Compound; Space group; System; Theory; Remark; Result
polar orthorhombic (Pca21) ZrO2 with Mn on 9.38% of the cation sites and compensating vacancies on 4.69% of the O sites; -; stress-free, one quasi-random Zr29Mn3O61 cell, uniform polarization reversal with oxygen crossing the cation planes, through Pbcm; r2SCAN+rVV10; a more distorted form of the stress-free polar phase is lower; "VTS per cation 33.17 Å^3; calculated band-gap energy (at the transition state) 1.46 eV"
N replacing O, plus added F, near the interface of an amorphous Al2O3 layer on amorphous InGaZnO4; -; depth in a-InGaZnO4 = 0.2 Å, relative to interface 1; DFT-HSE06; "one site in one model; includes a wider rearrangement of the stack; its depth differs with its charge; not checked against measurements"; "EB, positive when bound, relative to interstitial F 6.3 Å deep in amorphous InGaZnO4, EF = E_VBM of amorphous InGaZnO4 1.59 eV; binding energy (positive if bound) relative to interstitial F 6.3 Å into the amorphous InGaZnO4, Fermi level at mid-gap of amorphous InGaZnO4 2.90 eV; E_bind (> 0 if bound) relative to interstitial F 6.3 Å into amorphous InGaZnO4, EF at CBM (a-InGaZnO4) -0.86 eV"
Hf(SH)(g) dissociating to Hf(g) and SH(g); -; -; B2GP-PLYP-D3(BJ)//ωB97X-D3(BJ); "not checked against measurements; spin-contaminated; an atom's spin-orbit lowering may be too small; the neutral has a lower form"; D_0 3.80 eV
PdSb2; No. 205; geometry optimized at the r²SCAN level; r2SCAN + Boltzmann transport with a constant mean free path; not checked against measurements; "[ρ(B) − ρ(0)]/ρ(0) (orbital, B ⊥ J, mean of three axes, Bλ = 100 T nm) 3.7 %; [ρ(B) − ρ(0)]/ρ(0) (orbital, B ⊥ J, mean of three axes, Bλ = 1000 T nm) 120 %; orbital magnetoresistance with field parallel to current (average of three axes, B times mean free path = 100 T nm) 0.92 %; orbital magnetoresistance with field parallel to current (average of three axes, B times mean free path = 1000 T nm) 11 %"
an isolated pair of neutral K and Se atoms; -; lowest electronic state found, relative to the separate atoms; scalar-relativistic LDA; not checked against measurements; "interaction energy ΔE_int at 1.8 Å 3.297 eV; interaction energy ΔE_int at 2 Å 0.066 eV; interaction energy ΔE_int at 2.2 Å -1.572 eV; interaction energy ΔE_int at 2.4 Å -2.326 eV"
Si(110), with one H on each top Si atom; -; etch step F2(g) → F (on a further H) + F (on the site's neighbour Si), with the surface's Si-H parted, which frees HF (the first reaction of F2 near the Si-Si chain bond of (*Si)(*SiH)2SiF), 1.25 nm² cell; r2SCAN+rVV10; "this method missed its lab check on barriers; another bond may react more easily; no saddle was found"; E_act (measured from the beginning of the reaction pathway) 0.00 eV
amorphous In-Ga-Zn oxide (In:Ga:Zn = 2:2:1); -; "In atom (bonded to 6 O; 2.90 Å from the defect) at interstitial H (charge +1; as a hydroxyl; nearest metals Zn at 2.5 Å, Zn at 2.7 Å, Ga at 2.8 Å, In at 2.8 Å and In at 2.9 Å)"; HSE06 on r2SCAN geometries; "such values missed their lab check, which had only other elements; a learned potential made the glass"; nuclear quadrupole interaction constant C_Q(¹¹⁵In) -256 MHz
F-43m InP with [Se_P] = 1.2×10²¹ cm⁻³ (6.25% of P sites); -; periodic impurity array (q = 0), undoped r2SCAN+rVV10 latt. params., w/o SOC; TASK on r2SCAN geometries; the same calculation in HSE06 missed its lab check; calculated doping-induced change in the separation of the host-like conduction and valence band edges -0.056 eV
atomic O adsorbed on hydroxylated wurtzite ZnO(10-10), with 3.0 terminal OH, 3.0 bridging OH and 3.0 H2O per nm²; -; coverage 0.75 per nm², reacted: O2H (with OH from the surface, on Zn); rev-vdW-DF2//r2SCAN+rVV10; "not checked against measurements; other products may be lower"; reactive adsorption energy E_ads vs. gas-phase adsorbate (more negative = stronger binding) -2.24 eV
gaseous MnI(CO)5⁻; -; doublet, anion of: pentacarbonyliodomanganese; ωB97X-D3(BJ); -; largest C–Mn–I bond angle 180 deg
acid dissociation N2H5⁺ ⇌ N2H4 + H⁺ in water; -; ligand, in any protonation state: hydrazine; ωB97M-V/SMD//B3LYP-D4 with 12 explicit outer waters plus a DLPNO-CCSD(T) correction found without them; the method's mean absolute error on like measurements is 1.0 log units; acid ionization constant (pK_a) at 25 °C 7.2
polar o-phase of HfO2 (Pca2₁); -; (101) film, -1% epitaxial strain; r2SCAN+rVV10; not checked against measurements; calculated band-gap energy 4.99 eV
clean TiN(100) surface; -; "tetrakis(dimethylamido)zirconium adsorbed on a full inhibitor layer of aniline (bound by aniline → C6H6N* + ½ H2; 4.5 per nm²), A = 1.78 nm² per cell"; transition-state theory on r2SCAN+rVV10; "not checked against measurements; its electronic state is in doubt; with estimated vibrations"; log10(k_des/s⁻¹) for molecular desorption at 150 °C 12.1
gaseous NMe; -; name: methylnitrogen; binary-encounter-Bethe (BEB) theory on Hartree-Fock orbitals with an ωB97M-V threshold; not checked against measurements; "total ionization cross section at an incident electron energy of 100 eV 4.49 Å²; total ionization cross section at an incident electron energy of 200 eV 3.65 Å²; total ionization cross section at an incident electron energy of 500 eV 2.18 Å²; total ionization cross section at an incident electron energy of 1000 eV 1.33 Å²"
reaction MoO2(acac)2* → MoO2(acac)* + acac* on Mo(111); -; acac: acetylacetonate; harmonic transition-state theory on r2SCAN+rVV10//rev-vdW-DF2; "the same calculation in rev-vdW-DF2 missed its lab check on barriers; no saddle, as the path falls straight to the products"; "log10 of the forward rate constant in s⁻¹ at 200 °C 11.0; log10 of the forward rate constant in s⁻¹ at 300 °C 11.3; log10 of the forward rate constant in s⁻¹ at 400 °C 11.6; log₁₀(k_−1/s⁻¹), reverse step, per site with θ = 1 for each reacting adsorbate, T = 300 °C -0.7; log10 of the reaction probability per incident gas molecule at 300 °C 0.0"
InGaZnO4; No. 10; F–F complex (F_i–F_O), Ga and Zn ordered in rows, charge +2, spin 1, on the O site with 2 Ga and 2 Zn at a mean 1.99 Å, about C1 symmetry, nucleus: F with 1 Ga at 1.89 Å and 2 Zn at 2.00 to 2.03 Å, part of the defect, 4.51 Å from the atom with the most spin; PBEsol on HSE06 geometries; "the defect's images may have set the spin's place; in a test radical the isotropic part was over 25% off the all-electron value"; "a_iso(¹⁹F) -3.31 MHz; anisotropic hf coupling A_aniso of ¹⁹F (A∥ = A_iso + 2A_aniso) 17.4 MHz"
4H-SiC; P63mc; F on C's site, 4H polytype, hexagonal (h) C site, neutral, 1 unpaired electron, F relaxed off the site, 1e20 defects/cm³; HSE06 (partly with r2SCAN force constants) + T-matrix and Boltzmann transport; "the same calculation in r2SCAN missed its lab check; leaves out scattering by the defect's spin or reorientation; from a small supercell, whose images affect the defect strongly; rough, as a distortion around the defect is nearly unstable"; "⟨τph-def⁻¹⟩ at 2 THz (mass difference only) 0.0044 ns⁻¹; ⟨τph-def⁻¹⟩ at 3 THz (mass difference only) 0.023 ns⁻¹; ⟨τph-def⁻¹⟩ at 4 THz (mass difference only) 0.075 ns⁻¹; ⟨τph-def⁻¹⟩ at 6 THz (mass difference only) 0.44 ns⁻¹; ⟨τph-def⁻¹⟩ at 8 THz (mass difference only) 2.5 ns⁻¹; ⟨τph-def⁻¹⟩ at 12 THz (mass difference only) 2.6 ns⁻¹"
gaseous GeCl(SMe2); -; name: chloro(dimethyl sulfide)germanium; ωB97M-V//ωB97X-D3(BJ); not checked against measurements; adiabatic EA (anion relaxes to weakly associated fragments) 0.74 eV
decomposition of adsorbed CHNH to adsorbed CH and adsorbed NH on the Ru(10-11) surface; -; -; optB88-vdW//rev-vdW-DF2; the same calculation in rev-vdW-DF2 missed its lab check; energy barrier for the surface reaction from the adsorbed initial state 1.10 eV
beta-Ga2O3; No. 12; Ag in an interstitial position (Ag_i); DFT-HSE06; "a lower state may be missing; this method missed its lab check on levels"; "ZPL position for electron capture by a center of charge +2 3.22 eV; relaxation energy for electron capture in charge state +2 0.93 eV; mean energy of the phonons coupled to electron capture by a center of charge +2 66 meV; Huang–Rhys factor S (lower bound, electron capture, q = +2) 14.1; classical electron capture barrier ΔEb (initial charge +2) 1.40 eV; vertical emission energy for radiative electron capture by the +2 state 2.29 eV"
gas-phase dissociative ionization e⁻ + AlBr3(OMe2) → AlBr3 + Me2O⁺ + 2 e⁻; -; -; PBE0-D3(BJ)//ωB97X-D3(BJ); not checked against measurements; 0 K thermochemical limit for the reaction 10.89 eV
the reaction CH3C(CH2)CH2* → tmm* + H* on Si-terminated tetragonal WSi2(112); -; tmm: trimethylenemethane; harmonic transition-state theory on optB88-vdW//rev-vdW-DF2; the same calculation in rev-vdW-DF2 missed its lab check on barriers; "log10 of the forward rate constant in s⁻¹ at 200 °C 4.0; log10 of the forward rate constant in s⁻¹ at 300 °C 5.6; log10 of the forward rate constant in s⁻¹ at 400 °C 6.7; log₁₀(k_−1/s⁻¹), reverse step, per site with θ = 1 for each reacting adsorbate, T = 300 °C 2.2"
amorphous multicomponent oxide with In, Ga and Zn cations in a mole ratio of 2:1:2; -; "O atom (bonded to 3 In and 1 Zn; 2.59 Å from the defect) at an O vacancy holding two H (charge 0; as two H on metals; the missing O was bonded to 3 In and 1 Ga; nearest metals Ga at 1.9 Å, In at 2.3 Å, In at 2.6 Å, In at 2.6 Å and Ga at 3.3 Å)"; DFT-r2SCAN; "not checked against measurements; a learned potential made the glass; with the core hole its sign may differ"; "initial-state contribution to the O 1s binding energy shift from the average over O atoms in the defect-free film 0.86 eV; initial-state ΔBE(O 1s) vs. the same atom without the defect 0.35 eV"
the gas-phase reaction Mo(MeCp)(CO)2(NO) + SiH(NH2)3 → MoH(CO)2(NO) + Si(NH2)3(cyclo[C(CH3)CHCHCHCH]); -; "second reactant: a molecular model of a hydride on nitride; surface modeled: silicon nitride"; ωB97X-D3(BJ); another of the model's groups binds in the highest saddle, which may lie too low; "entropy of activation at 298 K and 1 bar (singlet pathway, from separated reactants) -217.8 J/(mol K); zero-point energy of the singlet transition state relative to the separated reactants 8.2 kJ mol⁻¹"
ZrO2, tetragonal, S.G. P42/nmc, cation sites 6.25% In and 6.25% Nb; -; zero pressure, one Zr28In2Nb2O64 SQS; r2SCAN+rVV10; not checked against measurements; "minimum pseudocubic lattice parameter 5.078 angstrom; intermediate pseudocubic lattice parameter 5.083 angstrom; longest pseudocubic lattice parameter 5.224 angstrom"
pristine (010) facet of Pnma NiSi (smallest lattice constant b); -; S atom (bonded to H and C, and to Ni of the surface) of intact adsorbed MeSH, surface concentration Γ = 0.89 nm⁻²; r2SCAN ΔSCF on r2SCAN+rVV10 geometries; "its lab check passed, but had no case like this; the thin slab distorts; the surface is metastable, as it has a lower form; at best metastable, as a reacted form is lower"; S 2p3/2 BE (vs. EF, one-point calibration to experiment) 163.89 eV
Si0.5Ge0.5(100)-(2×1), with one H on each dimer atom; -; band of the Ge-H stretch of GeH bonded to two Ge and Si (one mode per cell) at the reacting site before the step Si-H* + Hf(NMe2)4 → Si-Hf(NMe2)3* + HNMe2, 1.2 nm² cell; DFT-PBEsol; "not checked against measurements; one random arrangement of the alloy"; infrared intensity per cell for polarization perpendicular to the surface 15 km/mol
gas-phase dissociative ionization e⁻ + SbCl2(SMe) → SbCl(SMe) + Cl⁺ + 2 e⁻; -; -; r2SCAN-D4//ωB97X-D3(BJ); not checked against measurements; 0 K thermochemical limit for the reaction 16.42 eV
the aqueous cleavage of the Si-H bond of Si(OSiH3)3-H (a cluster model of silicon's native oxide) by HF with H3O⁺; -; 3 further explicit waters, etchant at 1 mol/L, its parts already together, associative path; r2SCAN-D4/SMD//B3LYP-D4; this method missed its lab check; "Gibbs free energy barrier at 25 °C (largest rise from the reactants or any preceding minimum) 83.5 kJ mol⁻¹; log10(k_Eyring/s⁻¹) per bond at 25 °C with 1 mol/L pre-associated etchant -1.8"
amorphous In-Ga-Zn oxide (In:Ga:Zn = 2:3:1); -; "Ga atom (bonded to 5 O; 3.56 Å from the defect) at an O vacancy (charge +2; the missing O was bonded to 1 In and 2 Ga; nearest metals In at 2.1 Å, Ga at 2.3 Å, Ga at 2.5 Å, Ga at 2.6 Å and Ga at 3.5 Å)"; LAK on r2SCAN geometries; "such values missed their lab check; a learned potential made the glass"; ⁷¹Ga quadrupole coupling constant (C_Q) 14.5 MHz
SiCl adsorbed on Si-terminated Mo5Si3(110); -; -; RPBE//rev-vdW-DF2; the same calculation in rev-vdW-DF2 missed its lab check; formation energy relative to SiH4(g), HCl(g) and H2(g) -0.98 eV
rock-salt TiC(001) / hcp Ru(0001) junction; -; stack given from the bottom upwards, 10:15 matched surface cells, coherency strain up to 1.3%, azimuthal misorientation 4° between successive crystals' close-packed rows; RPBE; "the same calculation in r2SCAN missed its lab check; an idealized interface"; Wad (Ru on TiC) 2.54 J/m^2